Simulation summary

Na3In2GaO6 (C2/m)
functional: HSE06
calculated bandgap: 3.90 eV

Nd2B8O15 (P2/c)
functional: HSE06
remark: 4f levels left out
calculated bandgap: 7.01 eV

Fr2LiGdBr6 (Fm-3m)
functional: r2SCAN+rVV10
calculated bandgap: 3.44 eV

Li3HfV2S6 (C2/m)
functional: HSE06
calculated bandgap: 1.15 eV

SrCu2GeSe4 (Ama2)
functional: HSE06
calculated bandgap: 1.70 eV

C22H24O2 (P-1)
functional: HSE06
calculated bandgap: 3.30 eV

KNa4BiO5 (C2/m)
functional: HSE06
calculated bandgap: 2.31 eV

Cs2NbAt2Br4 (I4/mmm)
functional: HSE06
calculated bandgap: 0.96 eV